Computed values

We ran HSE on Cd substituting for Cu in CuInTe2 [I-42d] (1 in 8) and found that its substitution energy is 0.70 eV.
When a (100) slab of Sc5SbSe5 (thickness: approx. 12 Å, indexing: ordered cell, substitution: Bi for outermost Sc) is calculated with HSE, the electron affinity is 3.56 eV.
When an Ir_{Si} center (site 1 of 2) in keatite (SiO2) [P43212] (on 1 of 12 sublattice sites) is calculated with GGA-PBEsol (remark: doubtful: the run may have ended in a false, metastable or unconverged electronic or spin state), the calculated widest gap near the Fermi level is 1.655 eV and the calculated gap between filled and empty levels is 0.238 eV. As measured, undoped SiO2 (phase not stated) has a band gap of 9.0 eV (indirect).
We ran GGA-PBEsol on ordered NaSe0.5S0.5 [P63mc] and found that its bulk modulus is 26 GPa.
When a Ta_{Pt} center in L1₂-ordered Pt3Ag (on 1 of 24 sublattice sites) is calculated with r²SCAN, the lattice constant a is 3.974 Å, the mean distance from the doped site to its 12 nearest neighbours is 2.778 Å and the change in volume per atom is 0.480 %.
We ran optPBE-vdW on a neutral V_{Co} center in Fe4CoPd2Ni [P4/mmm] (supercell size: 32 atoms) and found that its density of states within about 0.4 eV of the Fermi level is 0.894 states/eV per atom, its spin polarisation near the Fermi level is -45.25 %, its net spin moment of the cell is 53.03 μB and its largest spin moment on one atom is 2.748 μB.
When a neutral V_{Sn} center in CuSnSb [P3m1] (27-atom host supercell, chemical potentials taken from the elemental phases) is calculated with r²SCAN (remark: doubtful), the formation energy is 0.74 eV.
We ran r2SCAN+SOC on a Pb_{Si} center in ordered LaRuGe0.5Si0.5 [P4mm] (on 1 of 4 sublattice sites) and found that its substitution energy is 1.51 eV.